Task: estimate the PBEsol result for Lu6WO12 (R-3).
Answer: formation energy -3.36 eV/atom

Task: estimate the PBEsol result for Li4FeAs2 (Immm) (remark: doubtful).
Answer: largest spin moment on one atom 2.740 μB

Q: What does HISS give for HoNi3B2 (P6/mmm) (remark: not the ground state)?
A: The net magnetic moment is 0.85 μB/atom.

Q: What does r2SCAN+rVV10 give for MoPt2Se5Te (Cm) (+1.5% [010] uniaxial strain)?
A: The longest distance from Mo to its first shell of neighbours is 3.071 Å and the mean transverse strain is -0.451 %.

Task: estimate the OFR2 result for PtNi7B4 (Cmm2).
Answer: density of states within about 0.4 eV of the Fermi level 0.639 states/eV per atom

Task: estimate the HSE06 result for Rb2KAg3Sb2 (R-3m) (remark: doubtful: it includes the strain energy of another functional's geometry).
Answer: formation energy -0.38 eV/atom

Q: What does r2SCAN give for Ga2Al4As3Sb3 (P3m1)?
A: The formation energy is -0.35 eV/atom.

Task: estimate the PBEsol+DMFT result for gamma''-NbNi3 (I4/mmm).
Answer: largest lasting moment of a d shell in the paramagnet 0.100 μB, largest instantaneous moment of a d shell 1.742 μB and mass enhancement of the quasiparticles 1.255